Calculated properties

* rhombohedral BiAlO3 (R3c, rhombohedral), substitutional gold on the aluminum site (Au_{Al}), 1 out of 8: TASK total spin moment per cell 1.997 Bohr magnetons, largest on-site spin moment 0.939 Bohr magnetons
* perovskite BaSnO3, substitutional copper on the tin site (Cu_{Sn}), 1 out of 7: r2SCAN+D3(BJ)-ATM total spin moment per cell 1.019 Bohr magnetons, largest on-site spin moment 0.687 Bohr magnetons
* ordered CdSe0.75Te0.25 (P3m1, trigonal), neutral antisite cadmium on the tellurium sublattice (Cd_{Te}) (site 1 of 2), 48-atom supercell: r²SCAN (remark: doubtful: the moment doesn't fit the electron count, so bands are partly filled on this k-mesh) total spin moment per cell 1.556 Bohr magnetons, largest on-site spin moment 0.170 Bohr magnetons
* RbHSeO4 (P1, triclinic), substitutional fluorine on the oxygen site (F_{O}) (site 5 of 12), doped with 8.33% fluorine: GGA-PBEsol total spin moment per cell 1 Bohr magnetons, largest on-site spin moment 0.217 Bohr magnetons
* 2H-CuAlO2, substitutional manganese on the copper site (Mn_{Cu}), 1 out of 8: r²SCAN total spin moment per cell 4 Bohr magnetons, largest on-site spin moment 3.549 Bohr magnetons
* Al3BP2As2 (R3m, rhombohedral), neutral boron vacancy defect (Vac_{B}), 32-atom supercell: GGA-PBEsol (remark: doubtful: the moment doesn't fit the electron count, so bands are partly filled on this k-mesh) total spin moment per cell 0.778 Bohr magnetons, largest on-site spin moment 0.070 Bohr magnetons
* MgC2 (P4_2/mnm, tetragonal), substitutional niobium on the magnesium site (Nb_{Mg}), 1 out of 16: PBEsol+SOC total spin moment per cell 0.998 Bohr magnetons, largest on-site spin moment 0.565 Bohr magnetons, maximum absolute site-resolved orbital moment m_orb 0.032 Bohr magnetons
* ordered Cd1.5Zn0.5SnO4 (Pm, monoclinic), neutral tin vacancy defect (Vac_{Sn}) (site 1 of 2), 28-atom supercell: N12 total spin moment per cell 4 Bohr magnetons, largest on-site spin moment 0.671 Bohr magnetons
* Mg2PN3 (Cmc21), Sb substituting for Mg, 25% Sb: vdW-DF2 total spin moment per cell 0.903 Bohr magnetons, largest on-site spin moment 0.258 Bohr magnetons
* Al7P2As5 (I-4m2), neutral P interstitial, 70-atom cell: GGA-PBEsol total spin moment per cell 1 Bohr magnetons, largest on-site spin moment 0.156 Bohr magnetons
* Zr3S2Se4 (P3m1, trigonal), substitutional bromine on the selenium site (Br_{Se}) (site 4 of 4), 1 out of 16: r2SCAN+D3(BJ) (remark: doubtful) total spin moment per cell 0.285 Bohr magnetons, largest on-site spin moment 0.044 Bohr magnetons
* η-Fe5Si3: GGA-PBEsol (remark: doubtful) total spin moment per cell 28.39 Bohr magnetons
* ordered AlP0.5As0.5 (P3m1, trigonal), substitutional tin on the aluminum site (Sn_{Al}) (site 5 of 8), 1 out of 32: TM (remark: doubtful: the moment doesn't fit the electron count, so bands are partly filled on this k-mesh) total spin moment per cell 0.556 Bohr magnetons, largest on-site spin moment 0.087 Bohr magnetons
* Ba3NiO4 (R-3c), S substituting for O (next to 6 Ba), 1 in 16: r²SCAN total spin moment per cell 8 Bohr magnetons, largest on-site spin moment 1.431 Bohr magnetons
* CsYZnSe3 (Cmcm, orthorhombic), substitutional nitrogen on the selenium site (N_{Se}) (4-fold site), 1 out of 18: r2SCAN+D3(BJ)-ATM (remark: doubtful: the moment doesn't fit the electron count, so bands are partly filled on this k-mesh) total spin moment per cell 0.543 Bohr magnetons, largest on-site spin moment 0.092 Bohr magnetons
* zeta-V2O5, neutral oxygen vacancy defect (Va_{O}) (site 7 of 8), 42-atom supercell: r²SCAN total spin moment per cell 2 Bohr magnetons, largest on-site spin moment 0.642 Bohr magnetons
* InO (I4/mmm), Pb substituting for In, 5.56% Pb: BEEF-vdW (remark: doubtful) total spin moment per cell 0.259 Bohr magnetons, largest on-site spin moment 0.048 Bohr magnetons
* ZrSn4S10, substitutional phosphorus on the sulfur site (P_{S}) (site 2 of 5) in a sheet, 1 out of 20: TM total spin moment per cell 1 Bohr magnetons, largest on-site spin moment 0.298 Bohr magnetons
* Rb2TlInO4 (P2/m, monoclinic), neutral rubidium vacancy defect (Vac_{Rb}) (site 2 of 2), 32-atom supercell: r²SCAN total spin moment per cell 0.998 Bohr magnetons, largest on-site spin moment 0.081 Bohr magnetons
* TaMo2ReSe8 (Pmm2), neutral Mo vacancy (site 1 of 2), 24-atom cell: r²SCAN (remark: doubtful) total spin moment per cell 1.334 Bohr magnetons
* wurtzite CdTe (P6_3mc, hexagonal), substitutional vanadium on the cadmium site, 1 out of 18: HSE total spin moment per cell 3 Bohr magnetons, largest on-site spin moment 2.687 Bohr magnetons
* Cu2SiS3 (Cmc2_1, orthorhombic), substitutional tin on the copper site (Sn_{Cu}), 1 out of 12: GGA-PBEsol total spin moment per cell 0.936 Bohr magnetons, largest on-site spin moment 0.162 Bohr magnetons
* RbAuCl4 (C2/c), neutral Cl vacancy (2-fold site), 36-atom cell: GGA-PBEsol total spin moment per cell 1 Bohr magnetons, largest on-site spin moment 0.325 Bohr magnetons
* BaCaO2 (Pnma), Rb substituting for Ba, 1 in 8: r2SCAN+D3(BJ) (remark: doubtful: the moment doesn't fit the electron count, so bands are partly filled on this k-mesh) total spin moment per cell 0.816 Bohr magnetons, largest on-site spin moment 0.195 Bohr magnetons